First-principles data

## AlPdRuSc in #99
r²SCAN results
hyperbolic bandwidth: 0.00 eV
average interband ε₂ between 800 and 2500 nm: 37

## ReWNb$_{3}$ in #63
r²SCAN results
hyperbolic bandwidth: 0.00 eV
average interband ε₂ between 800 and 2500 nm: 43

## IrLaCa$_{2}$ in #63
r²SCAN+rVV10 results
hyperbolic bandwidth: 0.00 eV
average interband ε₂ between 800 and 2500 nm: 32

## Zn$_{2}$Ni$_{9}$Co in #123
r²SCAN results
hyperbolic bandwidth: 0.00 eV
average interband ε₂ between 800 and 2500 nm: 63

## Ga$_{8}$PdSc$_{2}$ in #123
r²SCAN results
hyperbolic bandwidth: 0.00 eV
average interband ε₂ between 800 and 2500 nm: 39

## V2Ni5Ru in Pbam
r²SCAN results
hyperbolic bandwidth: 0.00 eV
average interband ε₂ between 800 and 2500 nm: 64

## MoPt2Au in P4/mmm
r²SCAN results
hyperbolic bandwidth: 0.00 eV
average interband ε₂ between 800 and 2500 nm: 49

## Pd2GaAl8 in C2/m
r²SCAN results
hyperbolic bandwidth: 0.00 eV
average interband ε₂ between 800 and 2500 nm: 61

## CoMoNb$_{6}$ in #139
r²SCAN results
hyperbolic bandwidth: 0.00 eV
average interband ε₂ between 800 and 2500 nm: 61

## AuPd$_{4}$La in #65
r²SCAN results
hyperbolic bandwidth: 0.00 eV
average interband ε₂ between 800 and 2500 nm: 27

## Ga$_{3}$PtLa$_{4}$ in #25
r²SCAN results
hyperbolic bandwidth: 0.00 eV
average interband ε₂ between 800 and 2500 nm: 40

## Pd$_{4}$LaAs$_{2}$ in #136
r²SCAN results
hyperbolic bandwidth: 0.00 eV
average interband ε₂ between 800 and 2500 nm: 31

## Y3Rh2IrZn3 in P-62m
r²SCAN results
hyperbolic bandwidth: 0.00 eV
average interband ε₂ between 800 and 2500 nm: 42

## Zn2Ga3Al in Cmmm
r²SCAN results
hyperbolic bandwidth: 0.00 eV
average interband ε₂ between 800 and 2500 nm: 33

## Cu$_{3}$NiLa$_{4}$ in #6
r²SCAN results
hyperbolic bandwidth: 0.00 eV
average interband ε₂ between 800 and 2500 nm: 45

## Ti$_{8}$C$_{3}$Sb$_{2}$N$_{3}$ in #164
r²SCAN results
hyperbolic bandwidth: 0.00 eV
average interband ε₂ between 800 and 2500 nm: 48

## Ti$_{4}$SiN$_{3}$ in #194
r²SCAN results
hyperbolic bandwidth: 0.00 eV
average interband ε₂ between 800 and 2500 nm: 43

## Ca4MgPd5 in P4/mmm
r²SCAN results
hyperbolic bandwidth: 0.00 eV
average interband ε₂ between 800 and 2500 nm: 35

## Ga$_{3}$Ag$_{5}$ in #115
r²SCAN results
hyperbolic bandwidth: 0.00 eV
average interband ε₂ between 800 and 2500 nm: 59

## Zn$_{6}$ZrMg$_{5}$ in #65
r²SCAN results
hyperbolic bandwidth: 0.00 eV
average interband ε₂ between 800 and 2500 nm: 57

## Sc3Se4 in C2/m
r²SCAN results
hyperbolic bandwidth: 0.00 eV
average interband ε₂ between 800 and 2500 nm: 3.0

## SnIr$_{5}$Mg$_{2}$Si$_{2}$ in #127
r²SCAN results
hyperbolic bandwidth: 0.00 eV
average interband ε₂ between 800 and 2500 nm: 34

## Sn$_{2}$In$_{6}$Zn in #12
r²SCAN results
hyperbolic bandwidth: 0.00 eV
average interband ε₂ between 800 and 2500 nm: 102

## TiSbSe$_{4}$ in #12
r²SCAN+rVV10 results
hyperbolic bandwidth: 0.20 eV
average interband ε₂ between 800 and 2500 nm: 9.8

## SnHfLiS$_{4}$ in #74
r²SCAN results
hyperbolic bandwidth: 0.20 eV
average interband ε₂ between 800 and 2500 nm: 0.55

## Al$_{6}$Cu$_{3}$Sr$_{2}$ in #189
r²SCAN results
hyperbolic bandwidth: 0.00 eV
average interband ε₂ between 800 and 2500 nm: 53

## TiNaSe$_{2}$ in #166
r²SCAN results
hyperbolic bandwidth: 0.44 eV
average interband ε₂ between 800 and 2500 nm: 4.8

## AgCa$_{3}$Ge$_{3}$ in #63
r²SCAN results
hyperbolic bandwidth: 0.28 eV
average interband ε₂ between 800 and 2500 nm: 15

## IrY$_{3}$ in #62
r²SCAN results
hyperbolic bandwidth: 0.00 eV
average interband ε₂ between 800 and 2500 nm: 34

## AgMgSn2Te4 in P2/m
r²SCAN+rVV10 results
hyperbolic bandwidth: 0.00 eV
average interband ε₂ between 800 and 2500 nm: 12

## ScPd5Zn4 in P4/mmm
r²SCAN results
hyperbolic bandwidth: 0.00 eV
average interband ε₂ between 800 and 2500 nm: 31

## MgLa$_{2}$CaN in #123
r²SCAN+rVV10 results
hyperbolic bandwidth: 0.00 eV
average interband ε₂ between 800 and 2500 nm: 20